Simulation summary

| Formula | Space group | System | Functional | Remark | Migration barrier (in all three dimensions) [eV] | Top of the highest hop in which the guest moves (above the lowest guest-vacancy pair) [eV] |
|---|---|---|---|---|---|---|
| HfC | Fm-3m | Ni migration by the vacancy mechanism, on Hf's site, paired with a vacancy of Hf | optB86b-vdW on r2SCAN geometries | not checked against measurements; a lower path may be missing; activation energies built on it missed their lab check | 4.71 | 3.25 |